Calculations on O on F's site next to a vacancy of F in CaF2 in Fm-3m (charge 0, C2v symmetry) with HSE06 at r2SCAN's lattice yield a mean distance from O to 4 Ca neighbours (for the defect's O) of 2.237 Å.